Calculated properties

compound	symmetry	case	expt.	theory	workfunction [eV]
Ga$_4$Nb$_5$	P6$_3$/mcm	(10$\bar{1}$0) slab	-	LDA	4.93
Pr$_4$Sb$_3$Se	P2/c	(121) slab	-	r²SCAN	3.43
PtCoTi	Cmcm	(010) slab	-	r²SCAN	4.68
BiZr	Cmcm	(041) slab	-	r²SCAN	4.15
Ni$_2$CaSi	P6$_3$/mmc	(0001) slab, non-spin-polarized	-	r²SCAN	2.27
A15 IrNb$_3$	-	(111) slab	-	r2SCAN+rVV10	3.91
Ho2CuS	Cmcm	(0 1 0) surface	-	r²SCAN	2.80
AuTlO$_2$	R$\bar{3}$m	(11$\bar{2}$3) slab	-	r²SCAN	5.83
Ni$_3$Fe$_5$	Cmmm	(021) slab	-	r²SCAN	4.86
Zr$_3$AlN$_2$	P6$_3$/mmc	(10$\bar{1}$2) slab	-	r²SCAN	3.26
Mo$_2$Si	I4/mcm	(101) slab	-	r²SCAN	4.28
AlNbTa$_2$B$_8$	P6/mmm	(0001) slab	-	r²SCAN	4.72
Ru3Rh	P63/mmc	(0001) surface	-	r²SCAN	5.05
AlHf$_4$N$_2$	Cmcm	(023) slab	-	r²SCAN	3.54
SnTi$_3$C	Pm$\bar{3}$m	(111) slab	-	r²SCAN	4.43
SnZr$_3$N	Cmcm	(011) slab	-	r²SCAN	3.52
Ru$_3$CoSc$_4$	I4/mmm	(105) slab	-	r²SCAN	3.44
ε-Cu$_{15}$Si$_4$	-	(100) slab	-	r²SCAN	4.65
ScMg2Au3	P-3m1	(0001) surface	-	r²SCAN	3.80
W$_5$Se$_2$	I4/mmm	(001) slab	-	r2SCAN+rVV10	4.59
IrFeEr	Imma	(121) slab	-	r²SCAN	3.79
SnPb$_3$Zr$_5$	P6$_3$/mcm	(10$\bar{1}$2) slab	-	r²SCAN	3.75
C14 Laves phase KAu2	P63/mmc	(10-12) surface	-	r²SCAN	2.32
Sc11Ge10	I4/mmm	(112) surface	-	r²SCAN	3.70
Ta$_2$Si	Fddd	(013) slab	-	r²SCAN	4.39
ordered ZrSb$_{0.5}$P$_{0.5}$	P6$_3$/mmc	(10$\bar{1}$2) slab	-	r²SCAN	3.30
SrMgPt	Pnma	(100) surface	-	r²SCAN	2.51
Ti$_5$Ge$_2$Si$_2$	Cmce	(201) slab	-	r²SCAN	4.39
MoNb$_2$B$_2$	P4/mbm	(301) slab	-	r²SCAN	4.12
Sc5Ge2	C2/c	(20-1) surface	-	r²SCAN	3.45
Al$_9$Ni$_2$Mg$_3$	Immm	(001) slab, non-spin-polarized	-	r2SCAN+rVV10	3.99
LuB$_{12}$	Fm$\bar{3}$m	(331) slab	LuB12 (phase not stated): work function = 4.3 eV (compact sample, effective value at 1900 K, thermionic emission)	r²SCAN	4.05